First-principles data

DFT (PBEsol) predicts that KLiMgSe2 in I-4m2 has an elastic constant C13 of 10.80 GPa, an elastic constant C33 of 40.68 GPa, an elastic constant C44 of 3.90 GPa and a Poisson's ratio (Hill average) of 0.309.
DFT (LDA) predicts that Zn₇SeTe₆ in R3m has an electron effective mass of 0.11 electron masses.
hybrid DFT (HSE06) gives Sc₃PS₂ in Immm a bulk modulus of 105 GPa.
r2SCAN+D3(BJ)-ATM gives Ga₃SiCN₃ in Pm a lowest optical phonon at the zone centre (negative if imaginary) of 147.8 cm⁻¹, a mean electronic relative permittivity of 5.593 and a long-wavelength refractive index (mean over directions) of 2.365.
PBEsol+DMFT predicts that Co₂Ni₃Ag in P4/mmm (-1.5% biaxial strain in the (001) plane) has a largest lasting moment of a d shell in the paramagnet of 1.236 μB, a largest instantaneous moment of a d shell of 1.734 μB and a mass enhancement of the quasiparticles of 2.917.
PBEsol+D3 predicts that Cs₂Hg₂Br₂I₃Cl in Pm has an electron effective mass of 0.45 electron masses.
MS0 predicts that Hf3S3Se2Te in P3m1 (+1.5% biaxial strain in the (0001) plane) has a density of states within about 0.2 eV of the Fermi level of 0.155 states/eV per atom.
GAM gives Ta₃Mo₅ in Cmmm a volume of 16.5 Å³ per atom.